Simulation summary

With r2SCAN meta-GGA, we obtain for an O atom (bonded to 2 In and 1 Ga; 3.62 Å from the defect) at interstitial H (charge +1; as a hydroxyl; nearest metals Ga at 2.6 Å, Zn at 2.7 Å, In at 2.7 Å, In at 3.0 Å and In at 3.0 Å) in amorphous InGaZnO4 generated with a cooling rate of 270 K/ps (remark: not checked against measurements; a learned potential made the glass; includes a lasting rearrangement of the glass; without the cell's charged background, about 0.2 eV higher per unit of positive charge; with the core hole its sign may differ) an initial-state O 1s core-level binding energy shift relative to the O average in the defect-free film of -0.16 eV and a defect-induced initial-state shift in the O 1s binding energy of the same atom of 0.03 eV.
Calculations on an O atom (bonded to 2 In and 1 Ga; to 2 In, 1 Ga and 1 Zn without the defect; 2.76 Å from the defect) at an O vacancy (charge 0; the missing O was bonded to 3 In and 1 Ga; nearest metals Ga at 1.8 Å, In at 2.0 Å, In at 2.4 Å, In at 2.5 Å and Ga at 3.5 Å) in a-In–Ga–Zn–O with cation ratio In:Ga:Zn = 2:1:2 with r2SCAN meta-GGA (remark: not checked against measurements; a learned potential made the glass; with the core hole its sign may differ) yield an initial-state O 1s core-level binding energy shift relative to the O average in the defect-free film of -0.07 eV and a defect-induced initial-state shift in the O 1s binding energy of the same atom of -0.07 eV.
With r2SCAN meta-GGA, we obtain for an O atom (bonded to 1 Ga and 3 Zn; 3.73 Å from the defect) at interstitial H (charge +1; as a hydroxyl; nearest metals In at 2.5 Å, Zn at 2.5 Å, Zn at 2.5 Å, Zn at 2.7 Å and In at 2.8 Å) in a-In–Ga–Zn–O with cation ratio In:Ga:Zn = 1:1:4 (remark: not checked against measurements; a learned potential made the glass; includes a lasting rearrangement of the glass; without the cell's charged background, about 0.2 eV higher per unit of positive charge; with the core hole its sign may differ) an initial-state O 1s core-level binding energy shift relative to the O average in the defect-free film of -0.09 eV and a defect-induced initial-state shift in the O 1s binding energy of the same atom of 0.34 eV.
Calculations on an O atom (bonded to 3 Ga; 3.72 Å from the defect) at an O vacancy (charge 0; the missing O was bonded to 3 Ga; nearest metals Ga at 1.2 Å, Ga at 1.9 Å, Ga at 2.5 Å, Ga at 3.3 Å and Ga at 3.4 Å) in Ga2O3 in the amorphous phase with r2SCAN meta-GGA (remark: not checked against measurements; a learned potential made the glass; includes a lasting rearrangement of the glass; with the core hole its sign may differ) yield an initial-state O 1s core-level binding energy shift relative to the O average in the defect-free film of 0.06 eV and a defect-induced initial-state shift in the O 1s binding energy of the same atom of 0.26 eV.
With r2SCAN meta-GGA, we obtain for an O atom (bonded to 2 In and 2 Zn; 3.92 Å from the defect) at an O vacancy (charge 0; the missing O was bonded to 2 In and 2 Zn; nearest metals In at 1.7 Å, Zn at 2.2 Å, In at 2.4 Å, Zn at 2.6 Å and Zn at 3.3 Å) in a-In-Zn-O (cation ratio In:Zn = 2:1) (remark: not checked against measurements; a learned potential made the glass; with the core hole its sign may differ) an initial-state O 1s core-level binding energy shift relative to the O average in the defect-free film of 0.57 eV and a defect-induced initial-state shift in the O 1s binding energy of the same atom of 0.32 eV.
Calculations on an O atom (bonded to 2 In and 1 Ga; to 2 In, 1 Ga and 1 Zn without the defect; 3.66 Å from the defect) at an O vacancy (charge 0; the missing O was bonded to 1 In, 1 Ga and 1 Zn; nearest metals Zn at 1.5 Å, Ga at 1.7 Å, In at 2.1 Å, Ga at 2.9 Å and Zn at 3.5 Å) in a-In–Ga–Zn–O with cation ratio In:Ga:Zn = 2:1:1 with r2SCAN meta-GGA (remark: not checked against measurements; a learned potential made the glass; with the core hole its sign may differ) yield an initial-state O 1s core-level binding energy shift relative to the O average in the defect-free film of -0.03 eV and a defect-induced initial-state shift in the O 1s binding energy of the same atom of -0.32 eV.
Calculations on an O atom (bonded to 2 In and 1 Ga; to 1 In and 2 Ga without the defect; 2.29 Å from the defect) at an O vacancy holding one H (charge +1; as H on metal; the missing O was bonded to 1 In and 2 Ga; nearest metals Ga at 1.8 Å, In at 1.9 Å, Ga at 2.2 Å, Ga at 3.6 Å and Ga at 3.7 Å) in a-In–Ga–Zn–O with cation ratio In:Ga:Zn = 1:2:1 with r2SCAN meta-GGA (remark: not checked against measurements; a learned potential made the glass; includes a lasting rearrangement of the glass; without the cell's charged background, about 0.2 eV higher per unit of positive charge; with the core hole its sign may differ) yield an initial-state O 1s core-level binding energy shift relative to the O average in the defect-free film of 0.15 eV and a defect-induced initial-state shift in the O 1s binding energy of the same atom of -0.05 eV.
Calculations on an O atom (bonded to 1 In and 2 Ga; 2.96 Å from the defect) at interstitial H (charge -1; as H on metal; nearest metals In at 1.8 Å, Ga at 2.7 Å, In at 2.8 Å, Ga at 2.9 Å and Ga at 3.1 Å) in amorphous In-Ga oxide (In:Ga = 1:1) with r2SCAN meta-GGA (remark: not checked against measurements; a learned potential made the glass; usually not the lowest form at this charge; without the cell's charged background, about 0.2 eV higher per unit of positive charge; with the core hole its sign may differ) yield an initial-state O 1s core-level binding energy shift relative to the O average in the defect-free film of -0.14 eV and a defect-induced initial-state shift in the O 1s binding energy of the same atom of -0.04 eV.